First-principles data

When the (150) surface of Zr3GaC (Cmcm) is calculated with PBEsol, the work function is 3.5 eV.
We ran r2SCAN on the (210) surface of YNiGa (#62) (without spin polarization) and found that its work function is 3.4 eV.
When the (112) surface of tungsten hemiboride (#140) is calculated with RPBE, the work function is 4.1 eV.
When the (21-31) surface of BaAl5 (#191) is calculated with r2SCAN+rVV10, the work function is 3.5 eV.
When the (111) surface of HoGeSi (Cmcm) is calculated with r2SCAN, the work function is 3.8 eV.
We ran r2SCAN on the (021) surface of Sc3Co (Cmcm) (no spin) and found that its work function is 2.9 eV.
We ran r2SCAN+rVV10 on the (10-12) surface of Tb10In3Sb3 (#189) and found that its work function is 3.6 eV.
When the (331) surface of L21 YPd2Sn is calculated with r2SCAN, the work function is 3.3 eV.
When the (011) surface of Y3Pt2Ga9 (#71) is calculated with r2SCAN, the work function is 4.0 eV.
We ran r2SCAN on the (10-12) surface of Zr9O2N4 (#165) and found that its work function is 3.0 eV.
We ran r2SCAN+rVV10 on the (10-1) surface of Na2Hf3Te6 (#12) and found that its work function is 3.9 eV.
When the (110) surface of CeRu2CP (#63) is calculated with r2SCAN, the work function is 2.0 eV.
We ran r2SCAN on the (010) surface of HfGe2 (Cmcm) and found that its work function is 4.3 eV.
We ran r2SCAN on the (10-17) surface of Sc2MgO (#166) and found that its work function is 3.2 eV.
When the (101) surface of TiVAl2 (#123) is calculated with r2SCAN, the work function is 4.2 eV.
We ran r2SCAN on the (100) surface of Mg7Pt2Au2 (#44) and found that its work function is 3.8 eV.
We ran r2SCAN on the (0001) surface of kappa-phase Hf9W4Co (without spin polarization) and found that its work function is 3.2 eV.
When the (112) surface of Sc4As2O (#139) is calculated with r2SCAN+rVV10, the work function is 3.6 eV.
When the (111) surface of Nb3B3C (#63) is calculated with r2SCAN, the work function is 4.1 eV.
When the (105) surface of YIr2Si2 (#139) is calculated with r2SCAN, the work function is 4.0 eV.
When the (31-1) surface of Ca6Al2O (#12) is calculated with r2SCAN, the work function is 2.4 eV.
We ran r2SCAN+rVV10 on the (103) surface of NaPb2Se3 (#71) and found that its work function is 5.1 eV.
When the (021) surface of Mo2Ni6P3 (Pmmn) (no spin) is calculated with r2SCAN, the work function is 4.6 eV.
When the (210) surface of ScRuP (#62) is calculated with r2SCAN, the work function is 4.1 eV.